First-principles data

added V atom in a-Ta36Si14N50, relaxed from the largest voids, mean over sites
functional: r2SCAN meta-GGA
remark: a learned potential made the glass
Bader charge of V at the transition state of the easiest hop: 1.27 e
V_Bader(V) at the lowest-barrier saddle point: 10.6 Å3
V magmom at the transition state of the easiest hop: 1.40 μB
V nearest-neighbor distance in the transition state of the easiest hop: 1.95 Å

clean TiN(100) surface, surface Ti atom (bonded to 5 N, and to Cl of the adsorbate; 0.1 Å above the adsorbate-free surface's top heavy atom) beside adsorbed atomic Cl, coverage 0.86 per nm²
functional: RPBE ΔSCF on r2SCAN+rVV10 geometries
remark: its lab check passed, but had no case like this; its calibration, in a metal, may not carry over
Ti 2p3/2 binding energy (referenced to the Fermi level, calibrated to one measured line): 455.20 eV

CHCCHCC adsorbed on Al/Ni-terminated NiAl(110)
functional: rev-vdW-DF2
remark: this method missed its lab check
formation energy relative to CH4(g) and H2(g): 7.87 eV

B diffusion into the Ta(110) surface, 1.6 B atoms/nm², from its most stable site up to 2.15 Å deep to that 2.15 to 4.3 Å deep
functional: rev-vdW-DF2
remark: not checked against measurements
overall barrier height excluding zero-point energy: 1.53 eV
ZPE-corrected barrier minus uncorrected barrier: -0.03 eV
pre-exp. factor (300 °C): 8.9e+12 s⁻¹

hydroxyl-terminated wurtzite ZnO(0001) with bridging OH at a surface density of 5.6 nm⁻², F atom (in C2F3O2; bonded to C; one of 3 alike) of the adsorbed product of the step OH* + CF3COOH → O2CCF3* + H2O, coverage 0.92 per nm²
functional: r2SCAN+rVV10
remark: the slab has an unscreened polarization field; the product may have lower forms
fluorine–carbon bond length: 1.34 Å
height above the topmost non-hydrogen atom of the adsorbate-free surface: 3.3 Å

gaseous CdI, name: cadmium monoiodide
functional: CCSD(T)//ωB97X-D3(BJ)
remark: not checked against measurements; probably a little low, as the bonds to iodine come out too short
VEA: 2.14 eV
E(neutral) − E(anion) at the anion's equilibrium geometry: 2.73 eV

gas-phase oxidative addition of NH3 to Co(CH2CHCH2)(CO)2 to form CoH(CH2CHCH2)(NH2)(CO)2
functional: ωB97X-D3(BJ)
atomic charge of Co in the first reactant from Hirshfeld population analysis: -0.01 e
separation between the N and H atoms of the second reactant's reacting bond: 1.01 Å
N-H Mayer BO (reacting bond, reactant 2): 1.00
Hirshfeld charge of the nitrogen atom in the second reactant: -0.33 e

gaseous Ir(CO)(PH3), name: carbonyl(phosphine)iridium
functional: r2SCAN-D4//ωB97X-D3(BJ)
remark: not checked against measurements; includes a large, rough spin-orbit shift
adiabatic ionisation potential (AIP): 7.62 eV
VEA: 0.83 eV
EA_adiab: 1.38 eV

(10-14) facet of NiCl2, reaction Ni* + 2 Cl* + NH3(g) → Ni vacancy + NiCl(NH2)(g) + HCl(g) at a top Ni atom (originally bonded to 5 Cl), 1.44 nm² cell
functional: r2SCAN+rVV10
remark: this method missed its lab check on which materials etch
total reaction energy per atom removed: 4.38 eV

a free-standing (110) film of 8 cation layers cut from polar orthorhombic (Pca21) Hf0.5Zr0.5O2, polar axis c, Hf and Zr in alternate planes, with 1 × (O replaced by 2 F) on each face per 37 Å² cell
functional: one-shot HSE06 on r2SCAN+rVV10 orbitals and geometries
remark: this method missed its lab check; the k-mesh can miss a band edge
ionisation potential from the bulk valence band maximum averaged over the two faces: 9.07 eV

CsCl-type MgLu, r2SCAN structure
functional: PBEsol + Boltzmann transport with a constant mean free path
remark: not checked against measurements
three-axis average of the transverse orbital MR at a field-mean free path product of 100 T nm: 0.75 %
three-axis average of the transverse orbital MR at a field-mean free path product of 1000 T nm: 19 %
longitudinal orbital MR (three-axis average, field × mean free path = 100 T nm): 0.37 %
longitudinal orbital MR (three-axis average, field × mean free path = 1000 T nm): 6.7 %

monoclinic zirconium(IV) oxide, Cl_O-C_O associate, charge -1, on the O site with 4 Zr at 2.15 to 2.27 Å and the O site with 3 Zr at 2.05 to 2.16 Å, atom: C with 4 Zr at 2.14 to 2.19 Å and 2 O at 2.72 to 2.76 Å, part of the defect
functional: r2SCAN ΔSCF
remark: such values missed their lab check; less sure, as charge may have moved towards the hole
C 1s binding energy minus that of interstitial carbon in charge state +4: -11.56 eV
final-state relaxation contribution to the C 1s BE shift (reference: C interstitial at charge +4): -1.67 eV

amorphous In-Ga oxide (In:Ga = 3:1), O atom (of those within 4 Å) whose 1s level changes most at an O vacancy (charge +2)
functional: HSE06 ΔSCF on r2SCAN geometries
remark: not checked against measurements; a learned potential made the glass; some sites include a lasting rearrangement of the glass
O 1s binding energy shift scatter (1σ, 16 sites): 0.35 eV

a-Ga-Zn-O (cation ratio Ga:Zn = 2:1), O atom (bonded to 2 Ga; 2.91 Å from the defect) at an O vacancy holding one H (charge -1; as H on metal; the missing O was bonded to 3 Ga; nearest metals Ga at 1.8 Å, Ga at 2.4 Å, Ga at 2.5 Å, Ga at 2.6 Å and Zn at 3.0 Å)
functional: HSE06 on r2SCAN geometries
remark: such values missed their lab check; a learned potential made the glass; metals trap two of the electrons, and in HSE06 such forms are almost never as stable as charge +1
¹⁷O quadrupole coupling C_Q (eQV_zz/h): -5.37 MHz

bare W(110) surface, ordered monolayer of the carboxylic acid C19H38O2 (R-COOH → RCOO* + ½ H2, R = octadecyl), 3.54 molecules per nm², 1 per cell
functional: optB88-vdW on rev-vdW-DF2 geometries
remark: not checked against measurements; a carboxylate has bent over, and binds through its carbon too
grafting energy per molecule from the vapour onto the ungrafted surface (favourable when negative): -4.42 eV

gaseous ZnCl(hmds), hmds: bis(trimethylsilyl)amido
functional: PBE0-D3(BJ)
Zn-Cl bond distance, center to ligand: 2.076 Å
Zn-N bond distance, center to ligand: 1.807 Å
IAO partial charge of the central Zn atom: 1.35 e
Bader partial charge on the Zn centre: 1.09 e